Simulation summary

We ran r2SCAN+D3(BJ) on Ge substituting for Ga (site 4 of 7) in Ga7AlSe7S (P3m1) (1 in 21) (remark: doubtful) and found that its net spin moment of the cell is 0.250 μB and its largest spin moment on one atom is 0.043 μB.
We ran HSE06 on substitutional Sn on the Al site (8-fold site) in tetragonal BaGa<sub>4</sub>Al<sub>3</sub> (No. 123) (sublattice concentration 1/12) and found that its density of states within about 0.4 eV of the Fermi level is 0.246 states/eV per atom.
We ran r2SCAN+SOC on ZrAu2Al2 (P4/nmm) (remark: doubtful: it includes the strain energy of another functional's geometry) and found that its formation energy is -0.6 eV per atom.
We ran PBEsol on orthorhombic Rh<sub>3</sub>In (No. 59) and found that its density of states within about 0.2 eV of the Fermi level is 1.076 states/eV per atom.
We ran PET-MAD-S 1.6 (machine-learned potential) on rhombohedral V<sub>2</sub>GaC (No. 166) (remark: without LO-TO splitting) and found that its highest zone-center phonon frequency is 699 cm⁻¹.
We ran HSE06 on the (10-10) surface of Rb2LiRhBr6 (P-3m1) (18.9 Å film) and found that its electron affinity is 3.3 eV.
We ran r2SCAN+D3(BJ)-ATM on substitutional Br on the Se site in 2H-NbSe<sub>2</sub> (No. 194) (sublattice concentration 1/16) (remark: doubtful: the cells may differ in a second way, such as a distortion that only some of them made, so their differences needn't come from the stated change) and found that its substitution energy is -0.8 eV.
We ran PBEsol on a neutral Cu interstitial in monoclinic Ag<sub>2</sub>AuGaF<sub>6</sub> (No. 12) (30-atom host supercell) and found that its calculated gap between filled and empty levels is 0.000 eV.
When substitutional Pt on the Ni site (site 1 of 2) in hexagonal FePdNi<sub>6</sub> (No. 187) (sublattice concentration 1/18) is calculated with optB88-vdW (remark: doubtful: it includes the strain energy of another functional's geometry), the substitution energy is -0.2 eV.
We ran r²SCAN on Co5Pd (P-3m1) and found that its density of states within about 0.4 eV of the Fermi level is 0.772 states/eV per atom, its spin polarisation near the Fermi level is -63.39 % and its largest spin moment on one atom is 2.011 μB.
When antiperovskite Fe<sub>3</sub>PtN is calculated with PBEsol, the lattice constant a is 3.797 Å. Measurements on it find a = 3.857 Å (cubic, 293 K).
When a sheet of AcTlI is calculated with HSE06, the electron affinity is 3.3 eV.
When substitutional Na on the Zr site (site 1 of 2) in tetragonal ordered Hf<sub>0.2</sub>Zr<sub>0.8</sub>Co (No. 123) (sublattice concentration 1/16) is calculated with PBEsol, the density of states within about 0.4 eV of the Fermi level is 0.942 states/eV per atom and the spin polarisation near the Fermi level is -0.88 %.
When Al substituting for Co in Sr3CoPtO6 (R-3c) (1 in 4) is calculated with HSE06 (remark: doubtful: the result may have an error that comes from the set-up or the analysis), the calculated widest gap near the Fermi level is 1.080 eV.
We ran HSE06 on orthorhombic CsClF<sub>2</sub> (No. 58) and found that its calculated band gap is 5.9 eV.
We ran r²SCAN on CoS2O6F2 (P-3) and found that its largest spin moment on one atom is 2.687 μB.
We ran PET-OMat-S (machine-learned potential) on a neutral Cl vacancy in a sheet of Cu2MoCl6 (36-atom cell, from the pure elements) and found that its formation energy is 2.1 eV.
When substitutional Cu on the Zn site (site 2 of 2) in tetragonal MnZn<sub>3</sub>Te<sub>4</sub> (No. 111) (sublattice concentration 1/12) is calculated with PBEsol (remark: doubtful), the net spin moment of the cell is 0.408 μB and the largest spin moment on one atom is 4.151 μB.
When a (001)-oriented film of MgZr (t<sub>film</sub> ≈ 10 Å, surface ∥ parent {100}_cubic, outermost Mg → Ag) is calculated with PBEsol, the mean distance to the nearest neighbour is 2.979 Å, the height between the outermost atoms is 6.321 Å and the distance from a replaced site to the nearest atom of the rest of the film is 2.979 Å.
We ran r²SCAN on the (11-20) surface of MgPt2Zn2Ga2 (R-3m) (6.5 Å film) and found that its surface energy is 1.1 J/m².
We ran MACE-MPA-0 (machine-learned potential) on rhombohedral Mn<sub>2</sub>AuC (No. 166) and found that its formation energy is -0.1 eV per atom.
We ran LDA on C substituting for N (site 2 of 8) in InAl7N8 (Pm) (1 in 16) (remark: doubtful) and found that its net spin moment of the cell is 0.455 μB and its largest spin moment on one atom is 0.278 μB.
We ran r2SCAN+rVV10 on S substituting for Te (site 6 of 7) in Mo3VSeTe7 (P3m1) (1 in 21) and found that its lattice constant a is 3.509 Å, its lattice constant c is 27.94 Å, its mean distance from the doped site to its 3 nearest neighbours is 2.353 Å and its change in volume per atom is -0.995 %.
When the (110) surface of MgYPd2 (P4/mmm) (4.8 Å film) is calculated with PBEsol, the density of states within about 0.2 eV of the Fermi level is 0.609 states/eV per atom.